Calculated properties

Q: What does the Bethe-Salpeter equation for an X-ray absorption spectrum (on r²SCAN's bands) give for (NO)(SO2)(BF4) [P-1] (element: N)?
A: The BSE absorption cross-section at the first N K-edge peak is 17.09 Mb.

Task: estimate the vdW-DF-cx result for YGaH [Cmcm].
Answer: volume 15.4 Å³ per atom